rev-vdW-DF2 gives the reaction MoHCp(CO)3* → MoH(cyclo[CCHCHCHCH])(CO)3* + H* on Mo(110) precovered with 1.7 (Cp) per nm² (surface cell area 1.75 nm²) (remark: this method missed its lab check on clean surfaces' barriers; the barrier may be too high, as the path starts above the reactants' lowest state) an E_a,app (from the gas-phase reactant) of -3.80 eV. RPBE//rev-vdW-DF2 gives the reaction AlH3(N(CH3)3)* → AlH2(N(CH3)3)* + H* on Ir(111) precovered with 3.1 acac per nm² (1.61 nm² cell, acac: acetylacetonate) (remark: the layer has a lower arrangement that the search missed; the layer rearranges into a higher form than its reference, and a lower one may exist; the search may have missed a lower arrangement of the layer; any barrier to entering the layer is left out) an E_a,app (from the gas-phase reactant) of -0.97 eV. RPBE//rev-vdW-DF2 gives *CH3CH2I → *CH2CH2I + *H on CH2CHCHCH2*-precovered Ru(0001), 2.0 CH2CHCHCH2* nm⁻² (surface cell area 1.02 nm²) (remark: any barrier to entering the layer is left out; the saddle is mainly another motion than the bond's breaking; further bonds break past the saddle; the top lies below the separated reactants or products) an E_a,app (from the gas-phase reactant) of 0.05 eV. r2SCAN+rVV10//rev-vdW-DF2 predicts that the reaction H2O2* → OOH* + H* on Rh(111) precovered with 1.9 (Cp) per nm² (1.57 nm² cell) (remark: the same calculation in rev-vdW-DF2 missed its lab check on clean surfaces' barriers; any barrier to entering the layer is left out; the slab's lower magnetic state isn't used; a reactant or product has no intact minimum; further bonds break past the saddle) has an E_a,app (from the gas-phase reactant) of -0.27 eV.